First-principles data

Crystal, Symmetry, Functional, Result
Hf₂ZrZnN, Cmcm, r2SCAN meta-GGA, Hf–N nearest-neighbor distance 2.24 Å; Zr–N nearest-neighbor distance 2.28 Å; Zr–Zn nearest-neighbor distance 2.79 Å
Ce2O2BrCl, P4mm, r2SCAN+U, Ce–O nearest-neighbor distance 2.36 Å; Ce–Cl nearest-neighbor distance 3.18 Å; Ce–Br nearest-neighbor distance 3.27 Å
Na₃Rh₂VSe₆, C2/m, r2SCAN meta-GGA, Rh–Se nearest-neighbor distance 2.53 Å; V–Se nearest-neighbor distance 2.59 Å; Na–Se nearest-neighbor distance 2.93 Å
BiCr₂IrO₈, Cmmm, r2SCAN+U, Cr–O nearest-neighbor distance 1.95 Å; Ir–O nearest-neighbor distance 1.95 Å; Bi–O nearest-neighbor distance 2.07 Å
C₁₈H₁₈N₂S₂, Cc, r2SCAN+rVV10, H–N nearest-neighbor distance 1.01 Å; C–H nearest-neighbor distance 1.08 Å; C–N nearest-neighbor distance 1.33 Å; shortest C–C bond length 1.38 Å; C–S nearest-neighbor distance 1.67 Å
HfNbAl₂, P4/mmm, r2SCAN meta-GGA, shortest Al–Al bond length 2.91 Å; Hf–Nb nearest-neighbor distance 2.91 Å
Ag₈AuIn₂, C2/m, r2SCAN meta-GGA, Ag–In nearest-neighbor distance 2.87 Å; shortest Ag–Ag bond length 2.89 Å; Ag–Au nearest-neighbor distance 2.89 Å
Ag₂HgF₅, C2/c, r2SCAN meta-GGA, Hg–F nearest-neighbor distance 2.13 Å; Ag–F nearest-neighbor distance 2.17 Å
La₃Au₂N, Cmcm, r2SCAN meta-GGA, La–N nearest-neighbor distance 2.32 Å; La–Au nearest-neighbor distance 3.14 Å
K3SrMn2Cl9, P-3m1, r2SCAN+U+rVV10, Mn–Cl nearest-neighbor distance 2.47 Å; Sr–Cl nearest-neighbor distance 2.80 Å; K–Cl nearest-neighbor distance 3.29 Å
Ti₅Mo₄Zn, P4/mmm, r2SCAN meta-GGA, Ti–Mo nearest-neighbor distance 2.66 Å; Ti–Zn nearest-neighbor distance 2.78 Å
TaW₆Mo, P4/mmm, r2SCAN meta-GGA, W–Mo nearest-neighbor distance 2.74 Å; shortest W–W bond length 2.74 Å; Ta–W nearest-neighbor distance 2.76 Å
USb2, P4/nmm, r2SCAN+rVV10, shortest Sb–Sb bond length 3.05 Å; U–Sb nearest-neighbor distance 3.13 Å
SrPtAuSb2, P21/m, r2SCAN meta-GGA, Pt–Sb nearest-neighbor distance 2.63 Å; Au–Sb nearest-neighbor distance 2.83 Å; Sr–Au nearest-neighbor distance 3.34 Å
Nd₅Cu₅O₁₃, P2/m, r2SCAN meta-GGA, Cu–O nearest-neighbor distance 1.88 Å; Nd–O nearest-neighbor distance 2.48 Å
C4H9ClO2S, P21/c, r2SCAN+rVV10, H–O nearest-neighbor distance 1.02 Å; C–H nearest-neighbor distance 1.09 Å; C–O nearest-neighbor distance 1.22 Å; C–S nearest-neighbor distance 1.79 Å; H–Cl nearest-neighbor distance 1.90 Å
Rh₅SnB₂, Immm, r2SCAN meta-GGA, Rh–B nearest-neighbor distance 2.15 Å; Rh–Sn nearest-neighbor distance 2.76 Å
ordered PdSe₀.₅S₀.₅, P4̄m2, r2SCAN meta-GGA, Pd–S nearest-neighbor distance 2.35 Å; Pd–Se nearest-neighbor distance 2.43 Å
TlHP2O6, P-1, r2SCAN meta-GGA, H–O nearest-neighbor distance 1.03 Å; P–O nearest-neighbor distance 1.47 Å; Tl–O nearest-neighbor distance 2.70 Å
Pb2O(CO3), P212121, r2SCAN meta-GGA, C–O nearest-neighbor distance 1.28 Å; Pb–O nearest-neighbor distance 2.18 Å
RbLaNb₆Cl₁₈, R3, r2SCAN+rVV10, Nb–Cl nearest-neighbor distance 2.45 Å; La–Cl nearest-neighbor distance 2.77 Å; Rb–Cl nearest-neighbor distance 3.39 Å
Pd8PtAl2, C2/m, r2SCAN meta-GGA, Pd–Al nearest-neighbor distance 2.69 Å; shortest Pd–Pd bond length 2.70 Å; Pd–Pt nearest-neighbor distance 2.70 Å
Ca₂MgIn₅, I4/mmm, r2SCAN meta-GGA, Ca–In nearest-neighbor distance 3.29 Å; shortest In–In bond length 3.29 Å; Mg–In nearest-neighbor distance 3.29 Å
Ag₃GaSe₃, P2₁/c, r2SCAN meta-GGA, Ga–Se nearest-neighbor distance 2.38 Å; Ag–Se nearest-neighbor distance 2.58 Å
Cs₄MgCl₆, R3̄c, r2SCAN+rVV10, Mg–Cl nearest-neighbor distance 2.56 Å; Cs–Cl nearest-neighbor distance 3.35 Å
CuTe₃, R3̄m, r2SCAN+rVV10, Cu–Te nearest-neighbor distance 2.71 Å; shortest Te–Te bond length 3.19 Å
ZrIn₆, Fm3̄m, r2SCAN meta-GGA, Zr–In nearest-neighbor distance 3.14 Å
C₆H₁₈I₄N₂Pb, P2₁/c, r2SCAN+rVV10, N–H nearest-neighbor distance 1.03 Å; H–C nearest-neighbor distance 1.09 Å; H–I nearest-neighbor distance 2.60 Å; Pb–I nearest-neighbor distance 3.19 Å
Na3Sr3Sb2As, P-62m, r2SCAN+rVV10, Na–As nearest-neighbor distance 3.04 Å; Na–Sb nearest-neighbor distance 3.18 Å; Sr–As nearest-neighbor distance 3.26 Å
Mg2CoI6, P-31m, r2SCAN+U+rVV10, Co–I nearest-neighbor distance 2.84 Å; Mg–I nearest-neighbor distance 2.91 Å
ScRh₂IrB, P4/mmm, r2SCAN meta-GGA, Ir–B nearest-neighbor distance 2.05 Å; Rh–B nearest-neighbor distance 2.05 Å; Sc–Rh nearest-neighbor distance 2.90 Å
Ba₂CuMgSb₂F₁₄, P1̄, r2SCAN meta-GGA, Cu–F nearest-neighbor distance 1.85 Å; Mg–F nearest-neighbor distance 1.91 Å; Sb–F nearest-neighbor distance 2.01 Å; Ba–F nearest-neighbor distance 2.49 Å